Calculated properties

A Zn atom (bonded to 4 O; 3.15 Å from the defect) at an O vacancy holding one H (charge +1; as H on metal; the missing O was bonded to 1 In and 3 Zn; nearest metals Zn at 1.9 Å, In at 1.9 Å, Zn at 2.0 Å, Zn at 3.1 Å and Zn at 3.2 Å) in amorphous InGaZnO4 with a low mass density of 4.75 g cm⁻³ was studied in LAK on r2SCAN geometries (remark: such values missed their lab check; a learned potential made the glass), where its ⁶⁷Zn NQCC (C_Q) equals -8.4 MHz.